Simulation summary

| Formula | Space group | System | Theory | Remark | Result |
|---|---|---|---|---|---|
| ordered Mg0.25Zn0.75Se | P-43m, cubic | boron in an interstitial position (B_{i}), an ordered alloy | r²SCAN with HSE06 band edges | a lower state may be missing; the host's gap may be too narrow | donor level (+1/0) above Ev 2.03 eV; donor level (+1/0) below Ec 0.61 eV; acceptor level (0/-1) above Ev 2.32 eV; acceptor level (0/-1) below Ec 0.32 eV |
| w-AlN | - | beryllium-zirconium pair (Be_{Al}–Zr_{Al}), in its lowest form at each charge | DD-r²SCAN | its two charges lie on unlike sites or axes; not checked against measurements | donor level (+1/0) above Ev 0.97 eV; shift per unit pressure of the (+1/0) defect level measured from the valence band edge, ET − EV -20 meV/GPa; d[EC − ε(+1/0)]/dP 64 meV/GPa |
| wurtzite GaN | - | beryllium-fluorine pair (Be_{Ga}–F_{N}), net spin 1 μB at charge 0 and 0 μB at charge -1 | DFT-r2SCAN | one charge is never the lowest (negative U); this method missed its lab check | acceptor level (0/-1) above Ev 2.12 eV; acceptor level (0/-1) below Ec 0.24 eV |
| cristobalite-like GeSe2 | I-42d, tetragonal | molybdenum in an interstitial position (Mo_{i}) | DD-RSH-CAM | a lower state may be missing; less sure for a partly filled d or f shell; this method missed its lab check | triple donor level (+3/+2) above Ev 0.74 eV; triple donor level (+3/+2) below Ec 2.11 eV; double donor level (+2/+1) above Ev 1.55 eV; double donor level (+2/+1) below Ec 1.30 eV; transition level (+1/-3) above Ev 1.96 eV; transition level (+1/-3) below Ec 0.89 eV |
| HfO2 | Pca21 | Mg on Hf's site next to Sc on Hf's site, in its lowest form at each charge | DFT-HSE06 | the pair may not be bound; its two charges lie on unlike sites or axes; not checked against measurements | transition level (-1/-3) above Ev 1.71 eV; shift per unit pressure of the (-1/-3) defect level measured from the valence band edge, ET − EV 6 meV/GPa; d[EC − ε(-1/-3)]/dP 3 meV/GPa |
| alpha-Al2O3 | R-3c, rhombohedral | substitutional silver on the aluminum site (Ag_{Al}), net spin 1 μB at charge -1 and 0 μB at charge -2 | HISS | this method missed its lab check | double acceptor level (-1/-2) above Ev 4.27 eV; double acceptor level (-1/-2) below Ec 5.18 eV |
| additional Au atom in carbon-doped oxide (SiCOH) with one methyl per Si atom | - | mean over cells' lowest sites | r²SCAN+rVV10 on r²SCAN geometries | not checked against measurements; the glass is a bond-switching model; inside a band | double donor level (+2/+1) above Ev -0.66 eV |
| ordered In0.25Al0.75P | P-43m, cubic | substitutional rhenium on the aluminum site (Re_{Al}), an ordered alloy | DD-RSH-CAM | spin-orbit coupling matters here, and is left out; less sure for a partly filled d or f shell | double donor level (+2/+1) above Ev 0.37 eV; double donor level (+2/+1) below Ec 2.18 eV; donor level (+1/0) above Ev 1.01 eV; donor level (+1/0) below Ec 1.54 eV; acceptor level (0/-1) above Ev 2.14 eV; acceptor level (0/-1) below Ec 0.41 eV |
| an extra Sn atom in phosphosilicate glass with one P to eight Si | - | mean over cells' lowest sites | r²SCAN+rVV10 on r²SCAN geometries | not checked against measurements; the glass is a bond-switching model | transition level (+2/0) above Ev 2.55 eV |
| cubic Y2O3 | Ia-3 | Sn on Y's site, on the Y site with 6 O neighbours at a mean 2.28 Å, net spin 0 μB at charge -1 and 1 μB at charge -2 | HISS | one charge is never the lowest (negative U); this method missed its lab check | double acceptor level (-1/-2) above Ev 6.05 eV; double acceptor level (-1/-2) below Ec 0.37 eV |
| HfZrO4 | Pc | Si on Hf's site next to a vacancy of O, on the O site with 2 Hf + 1 Zr neighbours at a mean 2.11 Å, net spin 0 μB at charge +2 and 1 μB at charge +1 | DD-r²SCAN | one charge is never the lowest (negative U) | double donor level (+2/+1) above Ev 4.53 eV; double donor level (+2/+1) below Ec 1.80 eV |
| ScAl7N8 | Cm | Ag on Al's site, an ordered alloy, on the 2a site with 4 N neighbours at a mean 1.91 Å | DFT-HSE06 | less sure for a partly filled d or f shell; the carriers may be the host's own; a charge may not be stable; the host's gap may be too narrow | transition level (+3/+1) above Ev 0.31 eV; transition level (+3/+1) below Ec 5.03 eV |
| MgO | Fm-3m | N on O's site next to Ti on Mg's site, in its lowest form at each charge | DFT-HSE06 | not checked against measurements | acceptor level (0/-1) above Ev 6.11 eV; shift per unit pressure of the (0/-1) defect level measured from the valence band edge, ET − EV 26 meV/GPa; d[EC − ε(0/-1)]/dP 39 meV/GPa |
| Cu2O | Pn-3m | Cl on O's site next to a vacancy of Cu, in its lowest form at each charge | DFT-r2SCAN | not checked against measurements | acceptor level (0/-1) above Ev 0.78 eV; shift per unit pressure of the (0/-1) defect level measured from the valence band edge, ET − EV -43 meV/GPa; d[EC − ε(0/-1)]/dP 61 meV/GPa |
| Ni interstitial in a-Nb2O5 | - | mean over cells' lowest sites | HSE06 on r²SCAN geometries | not checked against measurements; a learned potential made the glass | triple donor level (+3/+2) above Ev 1.28 eV |
| wurtzite BeO | - | vacant oxygen site (Va_{O}), net spin 0 μB at charge +2 and 1 μB at charge +1 | HISS | this method missed its lab check | double donor level (+2/+1) above Ev 4.74 eV; double donor level (+2/+1) below Ec 6.10 eV |
| zinc blende GaP | - | substitutional hafnium on the gallium site (Hf_{Ga}), in its lowest form at each charge | DFT-HSE06 | not checked against measurements | acceptor level (0/-1) above Ev 2.11 eV; shift per unit pressure of the (0/-1) defect level measured from the valence band edge, ET − EV -6 meV/GPa; d[EC − ε(0/-1)]/dP -14 meV/GPa |
| Ga3AlP4 | P-43m | Si on Al's site, an ordered alloy | HSE06 + a hydrogenic model with r²SCAN's band mass | this method missed its lab check | donor level (+1/0) above Ev 2.25 eV; donor level (+1/0) below Ec 0.04 eV |
| Si_S in free-standing monolayer 1T-ZrS2 | - | - | r²SCAN+rVV10 | a carrier spreads over the cell; such values missed their lab check | transition level (0/-2) above Ev 1.60 eV; transition level (0/-2) below Ec -0.07 eV; CTL (0/-2) w.r.t. vacuum -5.20 eV |
| additional Ir atom in porous low-k organosilicate (SiCOH) containing two CH3 groups for every three Si | - | mean over cells' lowest sites | PBEsol on r²SCAN geometries | not checked against measurements; the glass is a bond-switching model; inside a band | double donor level (+2/+1) above Ev -0.80 eV |
| MgZnO2 | Pmc21 | interstitial Ag, an ordered alloy | r²SCAN with HSE06 band edges | a lower state may be missing; less sure for a partly filled d or f shell; an unsure finite-size correction; the host's gap may be too narrow | double donor level (+2/+1) above Ev 0.62 eV; double donor level (+2/+1) below Ec 3.25 eV |
| β-Si3N4 | P63/m, hexagonal | carbon-titanium pair (C_{Si}–Ti_{Si}), net spin 0 μB at charge -2 and 1 μB at charge -3, in a metastable form at charge -2 | DD-r²SCAN | it has rearranged away from the named sites | triple acceptor level (-2/-3) above Ev 4.86 eV; triple acceptor level (-2/-3) below Ec 2.09 eV |
| adatom of H on free-standing monolayer ZrNCl (β) | - | - | r²SCAN+rVV10+SOC | depends on the cell's size; a carrier spreads over the cell; the same atoms are lower as another defect; such values missed their lab check | donor level (+1/0) above Ev 1.85 eV; donor level (+1/0) below Ec 0.34 eV; CTL (+1/0) w.r.t. vacuum -5.09 eV; acceptor level (0/-1) above Ev 2.58 eV; acceptor level (0/-1) below Ec -0.39 eV; CTL (0/-1) w.r.t. vacuum -4.36 eV |
| ordered AlSb0.75As0.25 | P-43m, cubic | substitutional hydrogen on the arsenic site (H_{As}), an ordered alloy | DD-RSH-CAM | spin-orbit coupling matters here, and is left out; a charge may not be stable | acceptor level (0/-1) above Ev 1.10 eV; acceptor level (0/-1) below Ec 0.37 eV; double acceptor level (-1/-2) above Ev 1.12 eV; double acceptor level (-1/-2) below Ec 0.35 eV |